Simulation summary

Compound	Functional	Remark	Minimum activation energy for surface diffusion by hopping [eV]
single rhodium atom on the (111) face of silver	RPBE	the same calculation in r2SCAN+rVV10 missed its lab check on barriers	0.032